Q: What does HISS give for sulfur on the oxygen site adjacent to a vacant gallium site in monoclinic gallium(III) oxide (Ga site with 4 O at avg. 1.84 Å and O site with 4 Ga at avg. 2.01 Å, spin moment 1 μB for charge +2 and 0 μB for charge +1, metastable state at charges +2 and +1) (remark: it has rearranged away from the named sites; one charge is never the lowest (negative U); the same atoms are lower as another defect; this method missed its lab check)?
A: The (2+/+) thermodynamic transition level above the valence band edge is 2.29 eV and the (2+/+) thermodynamic transition level below the conduction band edge is 3.10 eV.

Q: What does r2SCAN with HSE06 band edges give for iodine on the antimony site in Al8 As7 Sb1 (F-43m) (alloy with an ordered atomic arrangement)?
A: The (2+/0) thermodynamic transition level above the valence band edge is 1.37 eV and the (2+/0) thermodynamic transition level below the conduction band edge is 0.29 eV.

Q: What does HSE06 give for a boron interstitial defect in Al3 In1 P4 (P-43m) (alloy with an ordered atomic arrangement) (remark: a lower state may be missing; a charge may not be stable; the host's gap may be too narrow; this method missed its lab check)?
A: The (+/0) thermodynamic transition level above the valence band edge is 1.72 eV, the donor ionization energy (+/0) is 0.68 eV, the acceptor ionization energy (0/−) is 1.89 eV and the (0/−) thermodynamic transition level below the conduction band edge is 0.51 eV.

Task: estimate the DD-RSH-CAM result for a tungsten interstitial defect in Mg1 Se4 Zn3 (P-43m) (alloy with an ordered atomic arrangement) (remark: a lower state may be missing; spin-orbit coupling matters here, and is left out; less sure for a partly filled d or f shell; this method missed its lab check).
Answer: (3+/2+) thermodynamic transition level above the valence band edge 1.35 eV, (3+/2+) thermodynamic transition level below the conduction band edge 2.02 eV, (2+/+) thermodynamic transition level above the valence band edge 2.15 eV, (2+/+) thermodynamic transition level below the conduction band edge 1.22 eV, (+/0) thermodynamic transition level above the valence band edge 2.84 eV and donor ionization energy (+/0) 0.53 eV

Task: estimate the HSE06 result for sodium on the zinc site adjacent to a vacant sulfur site in zinc blende ZnS (F-43m) (lowest formation energy configuration for each q) (remark: not checked against measurements).
Answer: (+/−) thermodynamic transition level above the valence band edge 2.07 eV, d(ET − EV)/dp, +1/-1 level -105 meV/GPa and shift per unit pressure of the (+1/-1) trap depth measured from the conduction band edge, EC − ET 168 meV/GPa

Q: What does DD-r2SCAN give for nitrogen on the oxygen site in disilicon dinitride oxide (Cmc21) (total magnetization (μB): 1 for q = 0, 0 for q = -1)?
A: The acceptor ionization energy (0/−) is 3.07 eV and the (0/−) thermodynamic transition level below the conduction band edge is 4.98 eV.

Task: estimate the HISS result for osmium on the gallium site in zinc blende gallium(III) phosphide (total magnetization (μB): 2 for q = -1, 3 for q = -2) (remark: the spin is unsure; this method missed its lab check).
Answer: (−/2−) thermodynamic transition level above the valence band edge 2.20 eV and (−/2−) thermodynamic transition level below the conduction band edge 0.35 eV

Q: What does DD-r2SCAN give for phosphorus on the silicon site adjacent to a hydrogen interstitial defect in α-quartz silicon dioxide (P3221) (total magnetization (μB): 0 for q = 0, 1 for q = -1) (remark: one charge is never the lowest (negative U))?
A: The acceptor ionization energy (0/−) is 9.18 eV and the (0/−) thermodynamic transition level below the conduction band edge is 1.40 eV.

Task: estimate the HSEsol result for indium on the zinc site adjacent to nitrogen on the oxygen site in wurtzite zinc(II) oxide (P63mc) (lowest formation energy configuration for each q) (remark: its two charges lie on unlike sites or axes; not checked against measurements).
Answer: (+/0) thermodynamic transition level above the valence band edge 0.52 eV, d(ET − EV)/dp, +1/0 level -12 meV/GPa and shift per unit pressure of the (+1/0) trap depth measured from the conduction band edge, EC − ET 26 meV/GPa

Q: What does HSE06 give for carbon on the oxygen site adjacent to scandium on the hafnium site in m-hafnia (lowest formation energy configuration for each q) (remark: its two charges lie on unlike sites or axes; not checked against measurements)?
A: The (3+/2+) thermodynamic transition level above the valence band edge is 2.76 eV, the d(ET − EV)/dp, +3/+2 level is -40 meV/GPa and the shift per unit pressure of the (+3/+2) trap depth measured from the conduction band edge, EC − ET is 41 meV/GPa.

Q: What does DD-RSH-CAM give for interstitial Ar in Al2SbAs (P-4m2) (an ordered alloy) (remark: the carriers may be the host's own; a charge may not be stable; a lower state may be missing; spin-orbit coupling matters here, and is left out; this method missed its lab check)?
A: The (2+/0) thermodynamic transition level above the valence band edge is 0.07 eV and the (2+/0) thermodynamic transition level below the conduction band edge is 1.35 eV.

Task: estimate the HSE06 result for interstitial Ni in cubic Y2O3 (Ia-3) (remark: a lower state may be missing; less sure for a partly filled d or f shell; the host's gap may be too narrow; this method missed its lab check).
Answer: (2+/+) thermodynamic transition level above the valence band edge 2.81 eV, (2+/+) thermodynamic transition level below the conduction band edge 2.84 eV, (+/0) thermodynamic transition level above the valence band edge 3.84 eV and donor ionization energy (+/0) 1.82 eV

Q: What does G₀W₀@r2SCAN + r2SCAN+rVV10 relaxation energies give for titanium on the cadmium site in Cd1 Mg3 Te4 (P-43m) (alloy with an ordered atomic arrangement) (remark: spin-orbit coupling matters here, and is left out; less sure for a partly filled d or f shell; the host's gap may be too narrow; not converged with the cell's size; not checked against measurements)?
A: The (2+/+) thermodynamic transition level above the valence band edge is 0.85 eV.

Task: estimate the r2SCAN+rVV10 with HSE06 band edges result for Ir on Ge's site in Ge4SeS3 (P-1) (an ordered alloy, on the 2i site with 2 S + 1 Se neighbours at a mean 2.48 Å) (remark: spin-orbit coupling matters here, and is left out; less sure for a partly filled d or f shell; a charge may not be stable).
Answer: (2−/3−) thermodynamic transition level above the valence band edge 1.21 eV and (2−/3−) thermodynamic transition level below the conduction band edge 0.41 eV

Task: estimate the DD-r2SCAN result for silicon on the gallium site adjacent to a vacant gallium site in wurtzite gallium(III) nitride (P63mc) (total magnetization (μB): 2 for q = 0, 1 for q = -1) (remark: the spin is unsure).
Answer: acceptor ionization energy (0/−) 1.78 eV and (0/−) thermodynamic transition level below the conduction band edge 1.91 eV

Q: What does r²SCAN give for Pb on Zn's site in zinc-blende ZnSe (F-43m) (net spin 1 μB at charge +1 and 0 μB at charge 0) (remark: this method missed its lab check)?
A: The (+/0) thermodynamic transition level above the valence band edge is 0.56 eV and the donor ionization energy (+/0) is 1.31 eV.

Q: What does HSE06 give for rhodium on the aluminum site in zinc blende aluminium phosphide (F-43m) (remark: less sure for a partly filled d or f shell; a charge may not be stable)?
A: The (2+/+) thermodynamic transition level above the valence band edge is 0.06 eV and the (2+/+) thermodynamic transition level below the conduction band edge is 2.22 eV.

Q: What does PBEsol on r2SCAN geometries give for interstitially incorporated Mo in amorphous Hf2Si2O5N2 (energetically preferred site of each cell, arithmetic mean over cells) (remark: not checked against measurements; a learned potential made the glass)?
A: The (5+/4+) thermodynamic transition level above the valence band edge is 0.33 eV, the (4+/3+) thermodynamic transition level above the valence band edge is 0.62 eV and the (3+/2+) thermodynamic transition level above the valence band edge is 1.36 eV.

Task: estimate the HSEsol result for beryllium on the silicon site adjacent to magnesium on the silicon site in 4H-silicon carbide (lowest formation energy configuration for each q) (remark: the spin is unsure; its two charges lie on unlike sites or axes; not checked against measurements).
Answer: (−/2−) thermodynamic transition level above the valence band edge 1.10 eV, d(ET − EV)/dp, -1/-2 level 1 meV/GPa and shift per unit pressure of the (-1/-2) trap depth measured from the conduction band edge, EC − ET 2 meV/GPa

Task: estimate the r²SCAN result for vanadium on the magnesium site in rock salt magnesia (total magnetization (μB): 2 for q = +1, 3 for q = 0) (remark: this method missed its lab check).
Answer: (+/0) thermodynamic transition level above the valence band edge 3.01 eV and donor ionization energy (+/0) 2.69 eV

Q: What does r²SCAN give for rhenium on the aluminum site in α-aluminum oxide (total magnetization (μB): 1 for q = +3, 2 for q = +2) (remark: this method missed its lab check)?
A: The (3+/2+) thermodynamic transition level above the valence band edge is 0.59 eV and the (3+/2+) thermodynamic transition level below the conduction band edge is 6.56 eV.

Q: What does r2SCAN with HSE06 band edges + a hydrogenic model with r2SCAN's band mass give for germanium on the aluminum site in Al3 Ga1 P4 (P-43m) (alloy with an ordered atomic arrangement) (remark: this method missed its lab check)?
A: The (+/0) thermodynamic transition level above the valence band edge is 2.16 eV and the donor ionization energy (+/0) is 0.15 eV.

Task: estimate the r2SCAN with HSE06 band edges + a polaron self-interaction correction result for Gd on Ge's site in alpha-quartz GeO2 (P3121) (remark: the host's gap may be too narrow; the carriers probably lie mostly on the host's atoms; this method missed its lab check; 4f levels left out).
Answer: acceptor ionization energy (0/−) 2.43 eV and (0/−) thermodynamic transition level below the conduction band edge 3.06 eV

Q: What does G₀W₀@r2SCAN + r2SCAN+rVV10 relaxation energies give for an arsenic interstitial defect in stibnite antimony sulfide (remark: a lower state may be missing; not converged with the cell's size; not checked against measurements)?
A: The (3+/+) thermodynamic transition level above the valence band edge is 0.87 eV and the (+/−) thermodynamic transition level above the valence band edge is 1.14 eV.

Task: estimate the r2SCAN+rVV10 + spin-orbit coupling result for Co on Mo's site beside an adatom of H in free-standing monolayer 2H-MoS2 (remark: such values missed their lab check).
Answer: acceptor ionization energy (0/−) 1.30 eV, (0/−) thermodynamic transition level below the conduction band edge 0.43 eV, ε(0/-1) − E_vac -4.82 eV, (−/2−) thermodynamic transition level above the valence band edge 2.23 eV, (−/2−) thermodynamic transition level below the conduction band edge -0.50 eV and ε(-1/-2) − E_vac -3.89 eV

Q: What does r2SCAN+rVV10 with HSE06 band edges + a hydrogenic model with r2SCAN's band mass give for Bi on Pb's site in rock-salt PbSe (Fm-3m) (remark: spin-orbit coupling matters here, and is left out; this method missed its lab check)?
A: The (+/0) thermodynamic transition level above the valence band edge is 0.72 eV and the donor ionization energy (+/0) is 0.00 eV.

Task: estimate the DD-r2SCAN result for zinc on the copper site adjacent to zinc on the copper site in cuprite copper(I) oxide (lowest formation energy configuration for each q) (remark: the pair may not be bound; not checked against measurements).
Answer: (2+/+) thermodynamic transition level above the valence band edge 0.57 eV, d(ET − EV)/dp, +2/+1 level 9 meV/GPa and shift per unit pressure of the (+2/+1) trap depth measured from the conduction band edge, EC − ET 12 meV/GPa

Q: What does r2SCAN+rVV10 with HSE06 band edges give for a phosphorus interstitial defect in Mg1 Se2 Zn1 (P-4m2) (alloy with an ordered atomic arrangement) (remark: a lower state may be missing; the host's gap may be too narrow)?
A: The (+/0) thermodynamic transition level above the valence band edge is 1.41 eV, the donor ionization energy (+/0) is 1.54 eV, the acceptor ionization energy (0/−) is 1.71 eV and the (0/−) thermodynamic transition level below the conduction band edge is 1.23 eV.

Task: estimate the G₀W₀@r2SCAN + r2SCAN relaxation energies result for platinum on the lanthanum site in cubic lanthana (Ia-3) (24d Wyckoff site with 6 oxygen neighbors, average site–O distance 2.45 Å) (remark: spin-orbit coupling matters here, and is left out; less sure for a partly filled d or f shell; r2SCAN misplaces the host's 4f levels; the host's gap may be too narrow; not converged with the cell's size; not checked against measurements).
Answer: (2+/+) thermodynamic transition level above the valence band edge 1.44 eV and (−/3−) thermodynamic transition level above the valence band edge 3.25 eV